{"formula": "F6InNi", "sg": "R-3, #148", "case": "magnetic moments reversed on every other (10-11) plane", "xc": "HSE06", "largest atomic spin magnetic moment [μB]": 0.835}
{"formula": "BiCl6Cr", "sg": "C2, #5", "case": "uud state", "xc": "rVV10", "largest atomic spin magnetic moment [μB]": 2.619, "energy relative to the ferromagnetically initialized state [meV per Cr atom]": -1.953}